## an O vacancy with added H near the interface of amorphous ZrO2 on amorphous Al2O3, 0.6 Å into the amorphous ZrO2 from interface 1
DFT-HSE06 results
remark: one site in one model; the passivant doesn't stay bonded at the defect; a nearby site is lower; a lower state of another sort isn't counted; includes a wider rearrangement of the stack; its depth differs with its charge; this method missed its lab check
ε(+3/+1) − E_VBM, a-ZrO₂: 2.99 eV